Simulation summary

the reaction Rh(acac)3* → Rh(CH3C(O)CHC(CH2)O)(acac)2* + H* on Rh(211) precovered with 11.2 B per nm², 1.78 nm² cell, acac: acetylacetonate; harmonic transition-state theory on rev-vdW-DF2 (remark: this method missed its lab check on clean surfaces' barriers; the surface itself rearranges; may be too fast, as any rise to the separated fragments isn't counted); base-10 logarithm of the forward reaction rate constant in s⁻¹ at 200 °C: 5.5; base-10 logarithm of the forward reaction rate constant in s⁻¹ at 300 °C: 6.7; base-10 logarithm of the forward reaction rate constant in s⁻¹ at 400 °C: 7.6
CH3CH(CH3)OH* → CH3CH(CH3)O* + H* on EtCp-precovered Mo(110) (2.3 EtCp/nm²), in-plane cell area 1.75 nm²; harmonic transition-state theory on r²SCAN+rVV10//rev-vdW-DF2 (remark: the same calculation in rev-vdW-DF2 missed its lab check on clean surfaces' barriers; may be too fast, as any rise to the separated fragments isn't counted); base-10 logarithm of the forward reaction rate constant in s⁻¹ at 200 °C: 11.5; base-10 logarithm of the forward reaction rate constant in s⁻¹ at 300 °C: 11.7; base-10 logarithm of the forward reaction rate constant in s⁻¹ at 400 °C: 11.9
CC(O)CO* → CC(C)O* + O* on Ir(100); harmonic transition-state theory on RPBE//rev-vdW-DF2; base-10 logarithm of the forward reaction rate constant in s⁻¹ at 200 °C: -3.7; base-10 logarithm of the forward reaction rate constant in s⁻¹ at 300 °C: -1.0; base-10 logarithm of the forward reaction rate constant in s⁻¹ at 400 °C: 0.9; log10 k_b (s⁻¹ per site, unit coverages) at 300 °C: 5.2
reaction cyclo[CHCHCHCHCHCHCHCH]* → cyclo[CCHCHCHCHCHCHCH]* + H* on Al/Cu-terminated η2-CuAl(001) (axes b < c < a); harmonic transition-state theory on optB88-vdW//rev-vdW-DF2 (remark: the same calculation in rev-vdW-DF2 missed its lab check on barriers; a much lower path may exist); base-10 logarithm of the forward reaction rate constant in s⁻¹ at 200 °C: -4.4; base-10 logarithm of the forward reaction rate constant in s⁻¹ at 300 °C: -1.3; base-10 logarithm of the forward reaction rate constant in s⁻¹ at 400 °C: 0.9; log10 k_b (s⁻¹ per site, unit coverages) at 300 °C: 2.2; log₁₀ of the surface reaction probability per collision from the gas phase at 300 °C: 0.0
elementary step CH3OH* → CH2OH* + H* on the Ru(10-15) surface precovered by 1.2 chd nm⁻², 1.69 nm² cell, chd: 1,3-cyclohexadiene; harmonic transition-state theory on rev-vdW-DF2 (remark: this method missed its lab check on clean surfaces' barriers); base-10 logarithm of the forward reaction rate constant in s⁻¹ at 200 °C: 8.4; base-10 logarithm of the forward reaction rate constant in s⁻¹ at 300 °C: 9.0; base-10 logarithm of the forward reaction rate constant in s⁻¹ at 400 °C: 9.4; log10 k_b (s⁻¹ per site, unit coverages) at 300 °C: 5.7
CH2CHNCH2_ads → CH2CHNCH_ads + H_ads on aluminum-terminated NiAl(100); harmonic transition-state theory on optB88-vdW//rev-vdW-DF2 (remark: the same calculation in rev-vdW-DF2 missed its lab check on barriers); base-10 logarithm of the forward reaction rate constant in s⁻¹ at 200 °C: 4.4; base-10 logarithm of the forward reaction rate constant in s⁻¹ at 300 °C: 5.9; base-10 logarithm of the forward reaction rate constant in s⁻¹ at 400 °C: 7.0; log10 k_b (s⁻¹ per site, unit coverages) at 300 °C: 7.3; log₁₀ of the surface reaction probability per collision from the gas phase at 300 °C: 0.0
the reaction CH3CH(CH3)N* → CH3CH(CH2)N* + H* on Co/Si-terminated CoSi2(110); harmonic transition-state theory on r²SCAN+rVV10//rev-vdW-DF2 (remark: the same calculation in rev-vdW-DF2 missed its lab check on barriers); base-10 logarithm of the forward reaction rate constant in s⁻¹ at 200 °C: 1.1; base-10 logarithm of the forward reaction rate constant in s⁻¹ at 300 °C: 3.1; base-10 logarithm of the forward reaction rate constant in s⁻¹ at 400 °C: 4.5; log10 k_b (s⁻¹ per site, unit coverages) at 300 °C: 4.6